amorphous Al2O3 film surface with an areal OH density of 7.2/nm², reaction triazole → C2H2N3* + H* (by N-H scission; triazole = 1,2,4-triazole), 1.11 nm² cell | HSE06-D3(BJ)//r2SCAN+rVV10 (remark: r2SCAN+rVV10 missed its lab check on barriers; one patch of a glass that a learned potential made; other bonds change too; the slab has a lower form) | TS energy relative to separated reactants -0.71 eV
amorphous SiO2 with 4.1 OH per nm², reaction O-[C4H12NSi]* + Ti(NMe2)4 → O-Ti(NMe2)3* + [C4H12NSi]NMe2 (Ti(NMe2)4 = tetrakis(dimethylamido)titanium) at a full inhibitor layer of bis(dimethylamino)dimethylsilane (bound by SiMe2(NMe2)2 + H* → SiC4H12N* + C2H7N; 2.1 per nm²), less one molecule per cell,, 1.45 nm² cell | optB88-vdW//r2SCAN+rVV10 (remark: not checked against measurements; a higher saddle may lie on the way; an unconfirmed saddle; one patch of a glass that a learned potential made; the reference layer relaxed to a lower form; the slab has a lower form) | TS energy relative to separated reactants 0.45 eV | surface reaction barrier starting from the adsorbed state 1.47 eV
amorphous HfO2 film surface with an areal OH density of 6.7/nm², reaction [C2H5O]* + HfCp(NMe2)3 → NMe2* + [C2H5O]Hf(C5H5)(NMe2)2 (HfCp(NMe2)3 = (cyclopentadienyl)tris(dimethylamido)hafnium) at a full inhibitor layer of ethanol (bound by EtOH + OH* → C2H5O* + H2O; 5.9 per nm²), 1.19 nm² cell | ωB97M-V//r2SCAN+rVV10 (remark: not checked against measurements; a higher saddle may lie on the way; from a constrained structure, not a true saddle; one patch of a glass that a learned potential made; the constraint may raise the top) | TS energy relative to separated reactants 2.22 eV | surface reaction barrier starting from the adsorbed state 3.11 eV
W (110), bare, reaction Ru(EtCp)2 → C14H17Ru* + H* (by C-H scission; Ru(EtCp)2 = bis(ethylcyclopentadienyl)ruthenium) at a full inhibitor layer of trimethoxy(propyl)silane (bound by Si(nPr)(OMe)3 → SiC5H13O2* + CH2O* + ½ H2; 2.0 per nm²), 1.48 nm² cell | r2SCAN+rVV10 (remark: not checked against measurements; the inhibitors move aside, over an unknown barrier) | TS energy relative to separated reactants 0.38 eV | surface reaction barrier starting from the adsorbed state 1.41 eV | transition-state energy difference between the inhibited and uninhibited surfaces (inhibited − uninhibited, each at its best site) 4.40 eV | E(adsorbed products) − E(separated reactants) -0.76 eV